Compound & Case & Functional & Remark & Result \\
\hline
amorphous In-Zn-O with In:Zn = 1:3 & O atom (bonded to 4 Zn; 3.12 Å from the defect) at an O vacancy holding one H (charge -1; as H on metal; the missing O was bonded to 1 In and 3 Zn; nearest metals Zn at 1.5 Å, Zn at 1.8 Å, In at 2.0 Å, Zn at 2.5 Å and Zn at 3.1 Å) & LAK on r2SCAN geometries & such values missed their lab check; a learned potential made the glass; it may ionize in a larger cell; metals trap two of the electrons, and in HSE06 such forms are almost never as stable as charge +1 & electric quadrupole coupling constant C_Q of the O-17 nucleus -1.84 MHz \\
amorphous InGaZnO4 of low density (5.53 g/cm³) & O atom (bonded to 2 Ga and 1 Zn; to 1 In, 1 Ga and 1 Zn without the defect; 2.17 Å from the defect) at an O vacancy (charge +2; the missing O was bonded to 1 Ga and 2 Zn; nearest metals Zn at 2.2 Å, Ga at 2.3 Å, Zn at 2.5 Å, Zn at 3.1 Å and Ga at 3.7 Å) & HSE06 on r2SCAN geometries & such values missed their lab check; a learned potential made the glass & electric quadrupole coupling constant C_Q of the O-17 nucleus 6.38 MHz \\
amorphous Ga2O3 & O atom (bonded to 3 Ga at 1.83 to 2.11 Å), defect-free, quenched sample 4 & LAK on r2SCAN geometries & such values missed their lab check; a learned potential made the glass & electric quadrupole coupling constant C_Q of the O-17 nucleus 4.80 MHz \\
amorphous In-Zn-O with In:Zn = 5:1 & O atom (bonded to 3 In; 2.32 Å from the defect) at an O vacancy (charge +2; the missing O was bonded to 4 In; nearest metals In at 2.1 Å, In at 2.2 Å, In at 2.4 Å, In at 2.8 Å and In at 3.6 Å) & r2SCAN meta-GGA & such values missed their lab check; a learned potential made the glass & electric quadrupole coupling constant C_Q of the O-17 nucleus 5.79 MHz; electric field gradient asymmetry parameter 0.33 \\
amorphous phase of In-Ga-Zn-O with 4:1:1 cation stoichiometry & O atom (bonded to 3 In and 1 Ga at 2.09 to 2.30 Å), quenched structure 1, no defects & LAK on r2SCAN geometries & such values missed their lab check; a learned potential made the glass; the sign means little, as η is near 1 & electric quadrupole coupling constant C_Q of the O-17 nucleus 3.29 MHz \\
amorphous phase of In-Ga-Zn-O with 3:1:2 cation stoichiometry & O atom (bonded to 1 In, 1 Ga and 2 Zn; 3.24 Å from the defect) at interstitial H (charge -1; as H on metal; nearest metals In at 1.8 Å, Zn at 1.8 Å, In at 2.8 Å, Zn at 2.8 Å and Zn at 3.0 Å) & r2SCAN meta-GGA & such values missed their lab check; a learned potential made the glass; usually not the lowest form at this charge; includes a lasting rearrangement of the glass & electric quadrupole coupling constant C_Q of the O-17 nucleus -2.76 MHz; electric field gradient asymmetry parameter 0.63 \\
amorphous In-Ga-Zn oxide (In:Ga:Zn = 1:2:1) & O atom (bonded to 2 In and 2 Ga; 2.73 Å from the defect) at interstitial H (charge -1; as H on metal; nearest metals Ga at 1.5 Å, Ga at 2.7 Å, In at 2.8 Å, Ga at 3.0 Å and Ga at 3.0 Å) & HSE06 on r2SCAN geometries & such values missed their lab check; a learned potential made the glass; usually not the lowest form at this charge; includes a lasting rearrangement of the glass & electric quadrupole coupling constant C_Q of the O-17 nucleus 2.16 MHz \\
amorphous In-Ga-O with In:Ga = 2:1 & O atom (bonded to 2 In and 1 Ga; 1.58 Å from the defect) at interstitial H (charge +1; as a hydroxyl; nearest metals In at 2.4 Å, In at 2.6 Å, In at 2.7 Å, In at 2.7 Å and Ga at 2.9 Å) & HSE06 on r2SCAN geometries & such values missed their lab check; a learned potential made the glass & electric quadrupole coupling constant C_Q of the O-17 nucleus -2.91 MHz \\
amorphous In-Ga-Zn oxide (In:Ga:Zn = 1:1:2) & O atom (bonded to 2 In and 2 Zn; 2.66 Å from the defect) at an O vacancy holding two H (charge +2; as one H on metal and a hydroxyl; the missing O was bonded to 3 In and 1 Zn; nearest metals Zn at 1.9 Å, In at 2.0 Å, In at 2.3 Å, In at 2.9 Å and Zn at 3.7 Å) & HSE06 on r2SCAN geometries & such values missed their lab check; a learned potential made the glass & electric quadrupole coupling constant C_Q of the O-17 nucleus -3.65 MHz \\
amorphous phase of In-Ga-Zn-O with 4:2:3 cation stoichiometry & O atom (of a hydroxyl; neighbours In at 2.20 Å (which has 5 O), In at 2.25 Å (5 O); H at 0.972 Å; 0.97 Å from the defect) at an O vacancy holding two H (charge +2; as one H on metal and a hydroxyl; the missing O was bonded to 4 In; nearest metals In at 2.1 Å, In at 2.3 Å, In at 2.6 Å, In at 2.6 Å and In at 3.3 Å) & HSE06 on r2SCAN geometries & such values missed their lab check; a learned potential made the glass & electric quadrupole coupling constant C_Q of the O-17 nucleus -5.95 MHz; electric field gradient asymmetry parameter 0.56 \\
amorphous In-Ga-O with In:Ga = 1:2 & O atom (bonded to 3 In and 1 Ga; 3.44 Å from the defect) at interstitial H (charge -1; as H on metal; nearest metals Ga at 1.8 Å, In at 1.9 Å, In at 2.7 Å, Ga at 2.9 Å and Ga at 3.4 Å) & HSE06 on r2SCAN geometries & such values missed their lab check; a learned potential made the glass; usually not the lowest form at this charge & electric quadrupole coupling constant C_Q of the O-17 nucleus 1.55 MHz \\
amorphous In-Ga-Zn oxide (In:Ga:Zn = 1:3:6) & O atom (neighbours Zn at 1.91 Å (which has 3 O), Ga at 1.93 Å (4 O), Zn at 1.99 Å (4 O), Zn at 2.17 Å (4 O); 2.67 Å from the defect) at an O vacancy (charge 0; the missing O was bonded to 1 Ga and 3 Zn; nearest metals Zn at 1.5 Å, Ga at 1.5 Å, Zn at 2.0 Å, Zn at 2.3 Å and Zn at 3.4 Å) & r2SCAN meta-GGA & such values missed their lab check; a learned potential made the glass & electric quadrupole coupling constant C_Q of the O-17 nucleus 3.70 MHz; electric field gradient asymmetry parameter 0.39 \\
amorphous In$_2$O$_3$ & O atom (bonded to 4 In at 2.12 to 2.22 Å), quenched structure 2, no defects & HSE06 on r2SCAN geometries & such values missed their lab check; a learned potential made the glass & electric quadrupole coupling constant C_Q of the O-17 nucleus -2.19 MHz \\
amorphous In-Zn-O with In:Zn = 1:1 & O atom (neighbours Zn at 1.92 Å (which has 4 O), Zn at 2.02 Å (4 O), In at 2.13 Å (6 O), Zn at 2.45 Å (5 O); 2.28 Å from the defect) at an O vacancy (charge 0; the missing O was bonded to 1 In and 3 Zn; nearest metals In at 1.5 Å, Zn at 1.7 Å, Zn at 2.4 Å, Zn at 2.4 Å and In at 3.4 Å) & LAK on r2SCAN geometries & such values missed their lab check; a learned potential made the glass; the sign means little, as η is near 1 & electric quadrupole coupling constant C_Q of the O-17 nucleus -2.64 MHz; electric field gradient asymmetry parameter 0.94 \\
amorphous phase of In-Ga-Zn-O with 1:3:2 cation stoichiometry & O atom (bonded to 2 Ga and 1 Zn at 1.85 to 2.06 Å), quenched structure 4, no defects & HSE06 on r2SCAN geometries & such values missed their lab check; a learned potential made the glass & electric quadrupole coupling constant C_Q of the O-17 nucleus -4.57 MHz \\
amorphous phase of In-Ga-Zn-O with 5:1:3 cation stoichiometry & O atom (bonded to 3 In and 1 Zn at 1.99 to 2.31 Å), quenched structure 2, no defects & LAK on r2SCAN geometries & such values missed their lab check; a learned potential made the glass & electric quadrupole coupling constant C_Q of the O-17 nucleus 1.85 MHz \\